Computed values

## AlZnScO₄ [R3m, No. 160], (0001) biaxial strain, ε_∥ = -3%, ε_⊥ = 0
DFT (PBEsol) results
remark: doubtful
hole effective mass (harmonic mean over directions): 1.786 m_e

## Ge₄S₂SeTe [Cm, No. 8], uniaxially strained by -1.5% along [001]
DFT (PBEsol) results
remark: doubtful: the gap is so narrow that the bands may be inverted
hole effective mass (harmonic mean over directions): 0.465 m_e

## platinum dioxide, 2D sheet
revPBE results
hole effective mass (harmonic mean over directions): 2.607 m_e
average in-plane Young's modulus of the sheet: 126.2 N/m

## ZnMg₆S₇ [R3̄m, No. 166]
DFT (PBE) results
hole effective mass (harmonic mean over directions): 0.861 m_e

## ZnAg₂C₄N₄S₄ [C2/c, No. 15], uniaxially strained by -1.5% along [100]
DFT (PBEsol) results
remark: doubtful
hole effective mass (harmonic mean over directions): 2.857 m_e

## B₂NP [P6̄m2, No. 187]
DFT (LDA) results
hole effective mass (harmonic mean over directions): 0.110 m_e

## cubic strontium hafnate [Pm3̄m, No. 221]
DFT (LDA) results
remark: doubtful
hole effective mass (harmonic mean over directions): 1.176 m_e

## SnZrS4 [P-3m1]
AM05 results
hole effective mass (harmonic mean over directions): 0.670 m_e

## cubic calcium zirconate [Pm3̄m, No. 221]
DFT (r2SCAN) results
remark: doubtful
hole effective mass (harmonic mean over directions): 1.287 m_e

## Al₂LuLaO₆ [I4̄2m, No. 121]
DFT (r2SCAN) results
hole effective mass (harmonic mean over directions): 1.143 m_e

## CdV2O6 [Fm-3m]
DFT (r2SCAN) results
remark: doubtful: the gap is so narrow that the bands may be inverted
hole effective mass (harmonic mean over directions): 1.656 m_e

## zinc-blende aluminum phosphide [F4̄3m, No. 216], -0.8% isotropic strain within the (110) plane
GLLB-SC results
hole effective mass (harmonic mean over directions): 0.392 m_e

## Ge2ZrTiO8 [P2], +1.5% biaxial strain in the (001) plane, other dimensions held
DFT (PBE) results
remark: doubtful
hole effective mass (harmonic mean over directions): 3.334 m_e

## rubidium hexafluorosilicate [Fm3̄m, No. 225], cell parameters taken from K₂SiF₆
PBEsol+D3 results
remark: doubtful
hole effective mass (harmonic mean over directions): 5.774 m_e

## Ge₄SSe₂Te [Pm, No. 6], uniaxially strained by -2% along [010]
rev-vdW-DF2 results
hole effective mass (harmonic mean over directions): 0.760 m_e
strain energy: 1.634 meV/atom
longitudinal stress in uniaxial tension (+) or compression (−): -1.063 GPa

## BiAsSe₂Te [R3m, No. 160]
GLLB-SC results
hole effective mass (harmonic mean over directions): 0.175 m_e